Q: What does PBEsol ΔSCF on r2SCAN geometries give for an O atom (bonded to 1 Si at 1.71 Å and 2 Al at 2.00 Å; bonded to the added Si; 3.8 Å into the amorphous Al2O3 from the electrode's outer plane) at Si on Al's site (2.2 Å into the amorphous Al2O3 from the electrode's outer plane) in a stack of TiN(001)/a-Al₂O₃/TiN(001) stack with 5.2 extra O atoms per nm² (remark: atoms' shifts narrowly missed their lab check; one small model of the interface; the stack has a lower, rebuilt form; the shift's zero is unsure by a few tenths of an eV)?
A: The O 1s XPS chemical shift from the mean binding energy 3–5.5 Å from the metal electrode in defect-free amorphous Al₂O₃ is -0.07 eV, the O 1s ΔBE, initial-state part (ref. mean line 3–5.5 Å from the metal in defect-free a-Al₂O₃) is 0.22 eV and the screening part of the O 1s XPS chemical shift, measured from the mean line position 3–5.5 Å away from the metal in amorphous Al₂O₃ with the defect absent is -0.29 eV.

Task: estimate the optB88-vdW//rev-vdW-DF2 result for dissociation of adsorbed CH₃NCH₂ into CH₃NCH* and H* on Al-terminated NiAl(100) (remark: the same calculation in rev-vdW-DF2 missed its lab check).
Answer: reaction barrier measured from the adsorbed reactant 0.66 eV and E_TS − E(gas-phase reactant) -2.11 eV

Q: What does HSE06 give for an O atom (bonded to 2 Si at 1.62 Å with an angle of 139°; 5.5 Å into the amorphous SiO2 from the interface) in a stack of SiO2 on 3C-SiC(001) (remark: one small model of the interface)?
A: The ground-state IAO charge of O is -0.94 e.

Q: What does HSE06-D3(BJ)//r2SCAN+rVV10 give for the ligand transfer F* + SiI(CH3)3 → I* + SiF(CH3)3, which hands I to a top Zn atom (originally bonded to 4 F and 1 O) on fluorinated wurtzite ZnO(101̄0) with 11.9 F/nm² (cell area 1.34 nm²) (remark: r2SCAN+rVV10 missed its lab check on barriers; a higher saddle may lie on the way; a more strongly bound state lies off this path; the surface is metastable, as it has a lower form)?
A: The overall activation energy with desorption included, taken as the largest climb from any state to a later one is 0.55 eV.

Q: What does optB86b-vdW on r2SCAN geometries give for Ir on C's site in WC (space group P-6m2) (remark: not checked against measurements)?
A: The defect formation energy of dissolved Ir, carbon chemical potential from diamond, Ir from its bulk is 7.98 eV.

Q: What does HSE06 on r2SCAN geometries give for a Zn atom (bonded to 4 O at 1.92 to 2.16 Å) in amorphous In-Zn oxide (In:Zn = 2:1) (defect-free, quenched sample 3) (remark: such values missed their lab check; a learned potential made the glass)?
A: The ⁶⁷Zn quadrupole coupling C_Q (eQV_zz/h) is 30.7 MHz.

Q: What does r2SCAN with half a core hole give for an O atom (neighbours Ga at 1.81 Å (which has 4 O), Ga at 1.92 Å (5 O), Zn at 2.02 Å (4 O)) in amorphous Ga-Zn-O with Ga:Zn = 5:1 (non-defective cell, melt-quench realization 5, spectrum broadened by 1 eV, photon energies calibrated using the experimental ZnO peak) (remark: not checked against measurements; a learned potential made the glass)?
A: The O K-edge absorption cross section at the 1st of 2 peaks is 0.98 Mb and the X-ray absorption cross-section σ at the 2nd of 2 O K-edge peaks is 1.11 Mb.

Task: estimate the r2SCAN+rVV10 result for initially bare 4H-SiC(11-20), after adsorbing 14.9 H per nm² (1.07 nm² cell) (remark: from a provisional projection).
Answer: mean ICOHP of the intact Si–C back bonds before modification, for surface Si bonded to 1 H of the added atoms -8.54 eV and mean ICOHP of the intact Si–C back bonds after modification, for surface Si bonded to 1 added H -7.07 eV

Task: estimate the PBE0-D3(BJ)/SMD//B3LYP-D4 result for the aqueous cleavage of the Sc-N bond of Sc(OH)F(H2O)-NHSc(OH)2(H2O) (a cluster model of ScN) by HF2⁻ (3 further explicit waters, etchant at 1 mol/L, a path on which the metal first binds the new group) (remark: this method missed its lab check; the metal has fewer neighbors than in many solids, so may react far more easily than its film; the metal may hold too few waters; ωB97M-V's barriers on metals are below measured ones; forms with a further bridge, which can be much lower, were left out).
Answer: effective activation Gibbs energy at 25 °C (maximum rise above the lowest preceding minimum, reactants included) 50.1 kJ mol⁻¹ and log10(k_Eyring/s⁻¹) per bond at 25 °C with 1 mol/L etchant 4.0

Q: What does LAK give for F_O in the TiN(001)/m-HfO₂(010)/TiN(001) stack with 3.7 excess O per nm² (in m-HfO₂, 7.4 Å from the outermost atomic plane of the electrode at interface 1, coordinated by 3 Hf, 9.4×10¹³ cm⁻²) (remark: one site in one model)?
A: The number of electrons transferred from the defect to the electrode (Bader) is 0.60 and the net atomic charge of F from Bader analysis is -0.82 e.

Q: What does HSE06-D3(BJ)//r2SCAN+rVV10 give for the reaction Ga-O-H* + TiCl4 → Ga-O-TiCl3* + HCl (next cycle's ligand exchange; following O-H* + GaMe3 → O-GaMe2* + CH4 and then O-GaMe2* + H2O → O-GaMe(OH)* + CH4 and then O-GaMe(OH)* + H2O → O-Ga(OH)2* + CH4; the grafted Ga is bonded to one O and one OH of the surface) on α-cristobalite SiO₂(101) with a single-silanol density of 4.9 nm⁻² (simulation cell of area 1.63 nm²) (remark: the starting surface has a lower form)?
A: The post-reaction slab LUMO (vs. vacuum, any volatile product removed) is -3.79 eV.

Q: What does r2SCAN + transition-state theory give for interstitial hydrogen in amorphous indium tungsten oxide (In:W = 14:1) (independent structural model 6 with 156 atoms) (remark: a learned potential made the glass; the activation energy is too high, to judge by measurements on In-Ga-Zn oxides)?
A: The log10 of the defect diffusion coefficient in cm²/s for charge state +1 at 100 °C is -21.0, the log10 of the defect diffusion coefficient in cm²/s for charge state +1 at 200 °C is -17.0, the log10 of the defect diffusion coefficient in cm²/s for charge state +1 at 300 °C is -14.4 and the log10 of the defect diffusion coefficient in cm²/s for charge state +1 at 400 °C is -12.5.

Q: What does RPBE//rev-vdW-DF2 give for the surface dissociation step CHCNH₂* + * → CHCNH* + H* on Co/Si-terminated CoSi₂(110) (remark: not checked against measurements)?
A: The ΔE of reaction with adsorbates at infinite separation is 0.51 eV.

Q: What does PBEsol give for H diffusion along the Σ13 (320)[001] symmetric tilt grain boundary in fcc Cu (remark: the same calculation in r2SCAN missed its lab check)?
A: The migration activation energy E_m of the H interstitial along [001] is 0.29 eV and the migration activation energy E_m of the H interstitial along [23̄0] is 0.68 eV.

Q: What does HSE06 + one-dimensional multiphonon theory give for interstitial hydrogen next to interstitial nitrogen in Ga1 N1 (total magnetic moment 1 μB for q = +1 and 0 μB for q = 0) (remark: other routes probably dominate; depends on where the coupling is taken; such values missed their lab check badly, and real capture can be far faster)?
A: The direct nonradiative multiphonon electron capture cross section at room temperature, initial charge state +1 is 8.8e-17 cm², the direct nonradiative multiphonon electron capture cross section at T = 150 K, initial charge state +1 is 8e-17 cm², the direct nonradiative multiphonon electron capture cross section at T = 450 K, initial charge state +1 is 1.3e-16 cm², the C_n (300 K, direct multiphonon capture, defect charge q = +1 before capture) is 2.3e-09 cm³/s and the thermal activation energy of σ_n near 300 K, electron capture at q = +1 is 0.02 eV.

Q: What does rev-vdW-DF2 give for the band of the antisymmetric Si-C stretch of C bonded to four Si (mixed with the rock of SiH3 bonded to C; the higher in wavenumber of 2 such; 2 modes per cell) at the reacting site after the step Si2H6(g) → SiH3* + SiH3* (at the two atoms of one dimer (bare Si and bare C)) on otherwise hydrogen-saturated 2×1 silicon (001) surface (simulation cell of 2.4 nm²) (remark: the product may have lower forms)?
A: The ⟨d⟩ of the stretching bonds is 1.981 Å.

Q: What does r2SCAN give for a V_As–2H complex near the Al₂O₃/Ga-terminated GaAs(001) interface (distance into GaAs from interface 1: 1.7 Å (upper cation-terminated (001) face of GaAs, Al₂O₃ overlayer)) (remark: one site in one model; this method missed its lab check)?
A: The length of the Ga-H bond, charge -1 is 1.565 Å, the gallium–hydrogen harmonic stretching wavenumber, charge state -1 is 1851 cm^-1, the anharmonic Ga-H stretch vibration wavenumber, q = -1 is 1772 cm^-1, the harmonic vibrational frequency of the Ga-D stretch, charge -1 is 1319 cm^-1 and the anharmonic Ga-D stretch wavenumber at charge state -1 is 1279 cm^-1.

Q: What does rev-vdW-DF2 give for the surface dissociation step CH₂CHC* + * → CHCHC* + H* on Si/Ti-terminated Ti₅Si₃(0001) (remark: not checked against measurements; the program warned about an electronic state)?
A: The ΔE of reaction with adsorbates at infinite separation is -1.35 eV.

Q: What does r2SCAN give for hafnium-site strontium in ferroelectric orthorhombic HfO₂ (overall spin moment 2 μB when the defect charge is +2, 1 μB when it is +1, metastable arrangement when it is +1) (remark: the same atoms are lower as another defect; one charge would lose its carrier to a band; from an extrapolated curve; such values missed their lab check)?
A: The relaxation energy in charge state +2, from the equilibrium geometry of charge state +1 is 0.83 eV and the HR factor, q = +2, starting at the q = +1 geometry is 25.

Q: What does ωB97X-D3(BJ) give for B(CH₃)₃ + PH₃ → CH₃B(CH₃)PH₂ + CH₄ (gas-phase protonolysis)?
A: The ΔS‡(298 K, 1 bar) relative to separated reactants on the singlet surface is -168.6 J/(mol K) and the ΔZPE‡ (singlet, relative to separated reactants) is 12.1 kJ mol⁻¹.

Task: estimate the r2SCAN result for an O atom (bonded to 3 Ga at 1.84 to 2.00 Å) in amorphous Ga-Zn-O with Ga:Zn = 2:1 (defect-free, melt-quenched sample 8) (remark: such values missed their lab check; a learned potential made the glass).
Answer: ¹⁷O quadrupolar coupling constant C_Q 4.37 MHz and quadrupolar asymmetry 0.50

Task: estimate the r2SCAN on r2SCAN+rVV10 geometries result for an F atom (bonded to Cl, and to Mg of the surface; one of 2 alike) of intact adsorbed ClF3 on clean (100)-oriented MgO surface (coverage 0.71 × 10¹⁴ cm⁻²) (remark: at best metastable, as a reacted form is lower).
Answer: ground-state Bader charge of F -0.56 e

Task: estimate the r2SCAN on HSE06 geometries result for oxygen-site fluorine next to oxygen-site nitrogen in α-Al₂O₃ (space group R3̄c, No. 167) (charge -1, spin 1/2, about C1 symmetry, nucleus: O with 4 Al at 1.83 to 1.95 Å, 1.88 Å from the atom with the most spin) (remark: this charge is never the stable one).
Answer: oxygen-17 quadrupole coupling constant (QCC) 2.43 MHz and spin density integrated over the atom's Voronoi cell 0.052 electrons

Task: estimate the r2SCAN+rVV10 on r2SCAN geometries result for an interstitial Zr atom in amorphous hydrogenated silicon nitride, a-SiN:H, containing 20 at.% H (ground-state site in each structural model, averaged over models) (remark: not checked against measurements; the glass is a bond-switching model; the guest binds to a flaw of the glass in some cells).
Answer: (2+/0) thermodynamic transition level above the valence band edge 1.54 eV